crystal & theory & remark & log10 of an upper bound on the high-pressure rate constant in s⁻¹ at 200 °C & log10 of an upper bound on the high-pressure rate constant in s⁻¹ at 300 °C & log10 of an upper bound on the high-pressure rate constant in s⁻¹ at 400 °C \\
\hline
gas-phase reaction [GaCl2(NEtMe)]2 → 2 GaCl2(NEtMe) & a collision-limit estimate on PBE0-D3(BJ) & not checked against measurements & -4.2 & 0.2 & 3.3 \\